Simulation summary

Formula & Case & Method & Remark & Result \\
\hline
clean α-Al2O3(0001) surface & ordered monolayer of the carboxylic acid C19H38O2 (R-COOH → RCOO* + H*, R = octadecyl, H* on a surface anion) & r2SCAN+rVV10 on rev-vdW-DF2 geometries & this kind of calculation missed its lab check; at one density or more, a surface atom has sunk, which raises the work function, and another form may be as low & packing density with the lowest energy per molecule (out of 2.56, 3.41 and 5.11) 3.41 molecules/nm² \\
adsorbate-free W(110) surface & ordered monolayer of the sulfonic acid C4H10O3S (R-SO3H → RSO3* + ½ H2, R = butyl) & r2SCAN+rVV10 on rev-vdW-DF2 geometries & this kind of calculation missed its lab check & packing density with the lowest energy per molecule (out of 3.54, 4.04 and 4.72) 4.72 molecules/nm² \\
bare Mo(110) & ordered monolayer of the thiol C11H24OS (R-SH → RS* + ½ H2, R = 11-hydroxyundecyl) & rev-vdW-DF2 & this kind of calculation missed its lab check & packing density with the lowest energy per molecule (out of 3.58, 4.09 and 4.77) 3.58 molecules/nm² \\
adsorbate-free Co(0001) surface & ordered monolayer of the phosphonic acid C11H25O3P (R-PO(OH)2 → RPO3H* + ½ H2, R = undecyl) & BEEF-vdW on rev-vdW-DF2 geometries & this kind of calculation missed its lab check & packing density with the lowest energy per molecule (out of 3.17, 3.81 and 4.76) 4.76 molecules/nm² \\
adsorbate-free Cu(111) surface & ordered monolayer of the phosphonic acid C6H7O3P (R-PO(OH)2 → RPO3H* + ½ H2, R = phenyl) & rev-vdW-DF2 & this kind of calculation missed its lab check & packing density with the lowest energy per molecule (out of 3.64, 4.55 and 5.21) 4.55 molecules/nm² \\
bare monoclinic HfO2(-111) & ordered monolayer of the phosphonic acid C11H25O4P (R-PO(OH)2 → RPO3H* + H*, R = 11-hydroxyundecyl, H* on a surface anion) & r2SCAN+rVV10 on rev-vdW-DF2 geometries & this kind of calculation missed its lab check; at one density or more, a proton has passed between the heads, so the equation gives their average form; at one density or more, protons moved, so the layer isn't quite the equation's product & packing density with the lowest energy per molecule (out of 2.29 and 4.58) 2.29 molecules/nm² \\
uncoated TiN(100) substrate & ordered monolayer of the thiol C8H18S (R-SH → RS* + ½ H2, R = octyl) & rev-vdW-DF2 & this kind of calculation missed its lab check & packing density with the lowest energy per molecule (out of 3.2, 3.74 and 4.48) 4.48 molecules/nm² \\
bare monoclinic WO3(001) substrate & ordered monolayer of the phosphonic acid C10H6F17O3P (R-PO(OH)2 → RPO3H* + H*, R = 1H,1H,2H,2H-perfluorodecyl, H* on a surface anion) & rev-vdW-DF2 & this kind of calculation missed its lab check; at one density or more, protons moved, so the layer isn't quite the equation's product & packing density with the lowest energy per molecule (out of 1.84 and 3.69) 1.84 molecules/nm² \\